{"formula": "interstitial As at the Σ13 (510)[001] symmetric tilt grain boundary in diamond-cubic Si", "case": "charge 0, one solute atom per 1.51 nm²", "xc": "DD-PBE0", "remark": "not checked against measurements", "segregation energy at the most stable site, relative to an interstitial site in bulk Si (negative = favorable segregation) [eV]": -2.10}